## B segregant at the Σ3 (111)[1-10] STGB in bcc Mo, one solute atom per 0.69 nm²
r2SCAN results
remark: this method missed its lab check
segregation energy from an interstitial site in bulk Mo (negative if bound) (most stable site): -2.84 eV